| Formula | Space group | Case | Method | Remark | Result |
|---|---|---|---|---|---|
| CuZn intermetallic | Pm-3m, #221 | cleavage along the (100) plane, cleavage between adjacent Zn and Cu planes spaced 1.46 Å apart | r2SCAN meta-GGA | not checked against measurements | Griffith work of fracture after relaxation in a 1×1 in-plane cell (both fracture surfaces together) 3.21 J m⁻²; unrelaxed work of separation (both surfaces combined) 3.29 J m⁻²; ideal cleavage strength (rigid separation) 18.7 GPa; separation δ at maximum traction 0.8 angstrom; rigid separation energy per cut bond 0.29 eV |
| C1 Si1 | F-43m, #216 | shear plane (001), shear direction [110], remaining stresses zero | RPBE | the same calculation in r2SCAN missed its lab check | ideal shear strength (ISS) taken as the first peak in true stress 45.0 GPa |